Co4GeMn3 [Im-3m, no. 229] | r²SCAN | net magnetic moment 1.6 μB per atom
CaThV2O8 [I-4m2] | r²SCAN | net magnetic moment 0.0 μB per atom
BFeO4Pb [Pnma, no. 62] | r2SCAN+rVV10 | net magnetic moment 0.0 μB per atom
spiroffite (Mn2O8Te3) | r2SCAN+rVV10 | net magnetic moment 0.0 μB per atom